We ran DFT-r2SCAN on the O_F defect in trigonal CuRhF6 [#163] (O doping level: 8.33%) (remark: doubtful: the cells may differ in a second way, such as a distortion that only some of them made, so their differences needn't come from the stated change) and found that its lattice constant a is 4.843 Å, its unit-cell parameter c is 9.153 Å, its average distance from the dopant site to its 2 nearest neighbors is 1.821 Å and its ΔV/V (per-atom volumes) is 2.964 %. When monoclinic HfZr2S2Te4 [#8] is calculated with optPBE-vdW, the average volume per atom is 29.6 Å3/atom. We ran DFT-r2SCAN on the (110) surface of MoPt3Cu2 [P4/mmm] (11.7 Å film) and found that its electronic DOS in a window of about ±0.2 eV centered on the Fermi energy is 0.772 states/eV per atom. When Cu substituting for Mg (site 2 of 2) in Mg2Cd3Zn3S8 [Pm] (1 in 4) is calculated with N12 (remark: doubtful: the moment doesn't fit the electron count, so bands are partly filled on this k-mesh), the total magnetization of the cell is 0.773 Bohr magnetons and the largest atomic spin magnetic moment is 0.259 Bohr magnetons.